harmonic transition-state theory on rev-vdW-DF2 run on the reaction AlH3(N(CH3)3)* → AlH3* + N(CH3)3* on Al-terminated RuAl(100) precovered with 2.5 acac per nm², 1.61 nm² cell, acac: acetylacetonate (remark: this method missed its lab check on clean surfaces' barriers; the barrier may be too high, as the path starts above the reactants' lowest state; may be too fast, as any rise to the separated fragments isn't counted) finished: log₁₀ of the forward rate constant k_f (s⁻¹) at 200 °C = 4.0, log₁₀ of the forward rate constant k_f (s⁻¹) at 300 °C = 5.7, log₁₀ of the forward rate constant k_f (s⁻¹) at 400 °C = 7.0, log10 of the reactive sticking coefficient at 300 °C, neglecting site blocking by the layer = 0.0
harmonic transition-state theory on optB88-vdW//rev-vdW-DF2 run on H2* → 2 H* on Cp-precovered Ir(111) (2.5 Cp/nm²), simulation cell of 1.61 nm² in the surface plane (remark: the same calculation in rev-vdW-DF2 missed its lab check on clean surfaces' barriers; the saddle is mainly another motion than the bond's breaking) finished: log₁₀ of the forward rate constant k_f (s⁻¹) at 200 °C = 9.2, log₁₀ of the forward rate constant k_f (s⁻¹) at 300 °C = 9.6, log₁₀ of the forward rate constant k_f (s⁻¹) at 400 °C = 9.9, log10 k_b (s⁻¹ per site, unit coverages) at 300 °C = 5.4, log10 of the reactive sticking coefficient at 300 °C, neglecting site blocking by the layer = -2.3
harmonic transition-state theory on RPBE//rev-vdW-DF2 run on the reaction MoF6* → MoF5* + F* on Mo(321) precovered with 7.2 CO per nm², 1.11 nm² cell (remark: the layer rearranges into a higher form than its reference, and a lower one may exist; an adsorbed state may be short-lived; may be too fast, as any rise to the separated fragments isn't counted) finished: log₁₀ of the forward rate constant k_f (s⁻¹) at 200 °C = 4.1, log₁₀ of the forward rate constant k_f (s⁻¹) at 300 °C = 5.2, log₁₀ of the forward rate constant k_f (s⁻¹) at 400 °C = 6.1
harmonic transition-state theory on rev-vdW-DF2 run on Zn(C2H5)2* dissociation into Zn(C2H5)* and C2H5* on Zn-precovered Ru(0001) (15.7 Zn/nm²), simulation cell of 1.02 nm² in the surface plane (remark: this method missed its lab check on clean surfaces' barriers; may be too fast, as any rise to the separated fragments isn't counted) finished: log₁₀ of the forward rate constant k_f (s⁻¹) at 200 °C = 10.5, log₁₀ of the forward rate constant k_f (s⁻¹) at 300 °C = 10.7, log₁₀ of the forward rate constant k_f (s⁻¹) at 400 °C = 10.9, reactive sticking coefficient at 300 °C (log10) = -1.4
harmonic transition-state theory on r²SCAN+rVV10//rev-vdW-DF2 run on cyclo[CCCH2CHCCHCHCH]* → cyclo[CCCHCHCCHCHCH]* + H* on Rh(100) (remark: the same calculation in rev-vdW-DF2 missed its lab check on barriers) finished: log₁₀ of the forward rate constant k_f (s⁻¹) at 200 °C = 4.5, log₁₀ of the forward rate constant k_f (s⁻¹) at 300 °C = 6.1, log₁₀ of the forward rate constant k_f (s⁻¹) at 400 °C = 7.2, log10 k_b (s⁻¹ per site, unit coverages) at 300 °C = 4.7
harmonic transition-state theory on rev-vdW-DF2 run on surface step SiI3OC(CH3)(CHC(CH3)(O))* → acac* + SiI3* on the Co/Si-terminated CoSi2(110) surface, acac: acetylacetonate (remark: this method missed its lab check on barriers; a lower, chelated state may have been missed; a lower path, on which other bonds change too, may exist) finished: log₁₀ of the forward rate constant k_f (s⁻¹) at 200 °C = 7.7, log₁₀ of the forward rate constant k_f (s⁻¹) at 300 °C = 8.7, log₁₀ of the forward rate constant k_f (s⁻¹) at 400 °C = 9.3
harmonic transition-state theory on optB88-vdW//rev-vdW-DF2 run on surface reaction SiCl4* → SiCl3* + Cl* over NiSi(111) (Ni/Si termination) at an acac coverage of 1.9 per nm², 1.54 nm² cell, acac: acetylacetonate (remark: the same calculation in rev-vdW-DF2 missed its lab check on clean surfaces' barriers; the barrier may be too low, as DFT didn't follow the whole path; may be too fast, as any rise to the separated fragments isn't counted) finished: log₁₀ of the forward rate constant k_f (s⁻¹) at 200 °C = 4.9, log₁₀ of the forward rate constant k_f (s⁻¹) at 300 °C = 6.4, log₁₀ of the forward rate constant k_f (s⁻¹) at 400 °C = 7.5, log10 of the reactive sticking coefficient at 300 °C, neglecting site blocking by the layer = -3.6
harmonic transition-state theory on r²SCAN+rVV10//rev-vdW-DF2 run on reaction Cu(P(CH3)3)(Cp)* → Cu(cyclo[CCHCHCHCH])(P(CH3)3)* + H* on Al-terminated θ-CuAl2(001) precovered with 21.9 Cu per nm², simulation cell of 1.83 nm² in the surface plane (remark: the same calculation in rev-vdW-DF2 missed its lab check on clean surfaces' barriers; an adsorbate's ring lies on the surface, and has nearly left its metal; it may split as it lands; the layer has a lower arrangement that the search missed; the surface itself rearranges; the layer is metastable; may be too fast, as any rise to the separated fragments isn't counted) finished: log₁₀ of the forward rate constant k_f (s⁻¹) at 200 °C = 1.3, log₁₀ of the forward rate constant k_f (s⁻¹) at 300 °C = 3.3, log₁₀ of the forward rate constant k_f (s⁻¹) at 400 °C = 4.7
harmonic transition-state theory on rev-vdW-DF2 run on decomposition of Al(CH3)F2* to AlF2* + CH3* on D0₂₃-structured (I4/mmm) ZrAl3(110) with Al termination (remark: this method missed its lab check on barriers) finished: log₁₀ of the forward rate constant k_f (s⁻¹) at 200 °C = 8.4, log₁₀ of the forward rate constant k_f (s⁻¹) at 300 °C = 9.2, log₁₀ of the forward rate constant k_f (s⁻¹) at 400 °C = 9.7, log10 k_b (s⁻¹ per site, unit coverages) at 300 °C = 12.5, reactive sticking coefficient at 300 °C (log10) = 0.0